Simulation summary

ScGaN2 [P3m1] was studied in r2SCAN, where its magnetization M equals 0.00 μ_B/atom. Within r2SCAN, K2O [P-62m] is found to have a modulus of rigidity (G) of 12 GPa and an elastic modulus (E) of 33 GPa. MnFeGa2 [R-3m] was studied in r2SCAN, where its maximum local magnetic moment equals 3.20 μB, its μ_0M equals 0.00 T, its Fermi-level spin polarization magnitude equals 0.00 % and its energy gain of the FM state over the most stable alternative spin configuration equals -12 meV per magnetic atom. Within the RPA on the bulk modulus (on r2SCAN's orbitals), Os5Ir2B7 [P-6m2] is found to have a B_0 (RPA) of 356 GPa. Within r2SCAN, Mg2NbN3 [Ccc2] is found to have a high-frequency dielectric constant ε_∞ (r2SCAN) of 5.26. A (310) slab of KTlHg2Te4 [I-42m] was studied in r2SCAN+rVV10 (remark: perhaps lowered by a distortion), where its specific surface energy equals 0.17 J m-2. HoCdMnScO6 [P2_1/c] was studied in r2SCAN+U, where its calculated density equals 6.99 g cm⁻³ and its energy above the convex hull of competing phases equals 16 meV atom⁻¹. CrVO5 [P4/n] was studied in r2SCAN+U, where its ΔH_f equals -1.97 eV/atom. Within r2SCAN, a (101) slab of FeZn [P4/mmm] is found to have a specific surface energy of 1.74 J m-2. Pt2HfAl [Fm-3m] was studied in r2SCAN, where its ΔH_f equals -1.07 eV/atom. Within r2SCAN, the (210) surface of rutile GeO2 [P42/mnm] is found to have a specific surface energy of 1.42 J m-2. NaAl(CO3)2 [R-3] was studied in G0W0 with the Bethe-Salpeter equation (from r2SCAN) (remark: estimated for the indirect exciton, with the direct one at 6.27 eV), where its calculated G0W0+BSE optical gap equals 5.70 eV.